Q: What does r²SCAN+rVV10 give for a freestanding (111)-oriented HfO<sub>2</sub> thin film 2 cation layers thick, cut from the ferroelectric orthorhombic Pca2_1 phase (c as polar axis, F⁻ bound to the positive polar surface and F on O sites of the negative one, areal density 1 per 45 Å² each) (remark: not checked against measurements)?
A: The surface energy (mean of both faces, relative to the crystal and free HF and H2O at 0 K) is 1.08 J/m², the energy relative to the bulk monoclinic (P21/c) phase and free HF and H2O at 0 K is 803.8 meV per cation, the energy of the crystal that it was cut from relative to the bulk monoclinic (P21/c) phase is 44.8 meV per cation, the energy change from the bare film (per pair of charges put on the faces, taking up HF and giving off H2O, negative if favorable) is -2.918 eV, the vacuum level at the polarization's positive face minus that at its negative face is 0.63 eV and the change in ionisation energy from the bare film (from the bulk band edge, mean of both faces) is 0.30 eV.

Task: estimate the r²SCAN-D4//ωB97X-D3(BJ) result for the entrance-channel complex of the gas-phase Al(CH<sub>3</sub>)<sub>2</sub>Cl + AlI<sub>3</sub> → Al(CH<sub>3</sub>)<sub>2</sub>I + AlClI<sub>2</sub> exchange reaction (multiplicity = 1) (remark: not checked against measurements).
Answer: enthalpy at 298 K relative to the separated reactants -86.4 kJ/mol

Task: estimate the r2SCAN meta-GGA result for an In atom (bonded to 5 O; 3.57 Å from the defect) at an O vacancy holding one H (charge +1; as H on metal; the missing O was bonded to 3 In and 1 Ga; nearest metals Ga at 1.9 Å, In at 2.2 Å, In at 2.4 Å, In at 2.5 Å and Ga at 3.4 Å) in amorphous mixed oxide of indium, gallium and zinc in the atomic proportions 2:1:2 (remark: such values missed their lab check, which had only other elements; a learned potential made the glass).
Answer: quadrupole coupling C_Q of ¹¹⁵In -183 MHz and field-gradient asymmetry η 0.74

Q: What does PBEsol ΔSCF on HSE06 geometries give for a Si atom (bonded to 4 O at 1.60 to 1.63 Å; 5.1 Å into the amorphous SiO2 from the interface) in a stack of SiO2 on Si(110) (remark: atoms' shifts narrowly missed their lab check; one small model of the interface; the frozen core made Si's shifts 12% too large in test molecules; includes this model's interface dipole)?
A: The core-level Si 2p binding-energy shift (relative to the mean line inside the Si) is 3.81 eV, the initial-state part of the Si 2p shift (relative to the mean line inside the Si) is 1.43 eV and the final-state (screening) part of the Si 2p shift (relative to the mean line inside the Si) is 2.38 eV.

Task: estimate the r2SCAN meta-GGA result for C on Si's site next to a vacancy of Si in diamond cubic Si [Fd-3m] (charge -2, C1 but nearly Cs symmetry, atom: the defect's C, with 3 Si as neighbours) (remark: the ground state's spin is unsure).
Answer: on-site force constant (stiffest axis, with all other atoms held) 22.5 eV/Å², on-site force constant (middle axis, with all other atoms held) 22.2 eV/Å² and on-site force constant (softest axis, with all other atoms held) 4.55 eV/Å²

Task: estimate the RPBE//r²SCAN+rVV10 result for the reaction OMe* → O* + CH3* (ligand's decomposition on a metal; following MeOH → OMe* + H) on bare Mo(110) surface (slab model with a 1.12 nm² lateral cell) (remark: a structure isn't fully relaxed).
Answer: activation barrier 1.17 eV and reverse barrier 2.48 eV

Q: What does transition-state theory with Eckart tunneling on ωB97M-V//ωB97X-D3(BJ) give for the gas-phase silylation Rh(acac)(cod) + Si2H6 → Rh(SiH3)(cod) + SiH3OC(CH3)(CHC(CH3)(O)) (acac: acetylacetonate, cod: 1,5-cyclooctadiene) (remark: not checked against measurements; a far lower saddle may exist)?
A: The log10 of the rate constant in cm³ molecule⁻¹ s⁻¹ (100 °C, high-pressure limit) is -21.9, the log10 of the rate constant in cm³ molecule⁻¹ s⁻¹ (200 °C, high-pressure limit) is -20.4, the log10 of the rate constant in cm³ molecule⁻¹ s⁻¹ (300 °C, high-pressure limit) is -19.5 and the log10 of the rate constant in cm³ molecule⁻¹ s⁻¹ (400 °C, high-pressure limit) is -18.8.

Q: What does LAK on r²SCAN geometries give for a Ga atom (bonded to 5 O; 3.05 Å from the defect) at interstitial H (charge -1; as a hydroxyl; nearest metals Ga at 2.5 Å, In at 2.6 Å, Ga at 2.7 Å, Ga at 3.0 Å and Ga at 3.1 Å) in amorphous ternary oxide containing indium and gallium in a mole ratio of 1 to 5 (remark: such values missed their lab check; a learned potential made the glass; metals trap two of the electrons, and in HSE06 such forms are almost never as stable as charge +1)?
A: The quadrupole coupling C_Q of ⁷¹Ga is 17.4 MHz.

Task: estimate the RPBE//rev-vdW-DF2 result for the reaction ZrCl* → Zr* + Cl* on Si-terminated ZrSi2(021) (axes c < a < b).
Answer: activation barrier from the adsorbed reactant 1.64 eV

Q: What does harmonic transition-state theory on rev-vdW-DF2 give for the reaction AlF* → Al* + F* on Al/Ni-terminated NiAl(110) (remark: this method missed its lab check on barriers)?
A: The log10 of the forward rate constant in s⁻¹ (200 °C) is -1.0, the log10 of the forward rate constant in s⁻¹ (300 °C) is 1.4, the log10 of the forward rate constant in s⁻¹ (400 °C) is 3.1, the log10 of the backward rate constant in s⁻¹ (300 °C, per site at unit coverages) is 12.5 and the log10 of the reaction probability per collision from the gas (300 °C) is 0.0.

Q: What does r²SCAN+rVV10 give for the etch step *NH + HF(g) → F (on 1 H) + *NH-H (HF splitting its H-F bond) on (OH + H)/GaN(10-10) (1 OH per top Ga site, 1 H per top N site) (simulation box with 0.99 nm² in-plane area) (remark: the path only exchanges a proton, and ends with the molecule whole; charges from the smooth valence density)?
A: The total Bader charge of the atoms that came from the gas (at the transition state) is -0.04 e.

Task: estimate the HSE06 on r²SCAN geometries result for zinc-blende SiC (3C, F-43m) with 6.25% Al substitution on the C sublattice (3.0×10²¹ dopants/cm³) (regularly spaced neutral dopants, constrained to the pristine r2SCAN cell, no SO coupling) (remark: not checked against measurements).
Answer: magnetic moment per dopant 0.97 μB, magnetic moment on Al 0.14 μB and magnetic moment on Al's neighbors 0.19 μB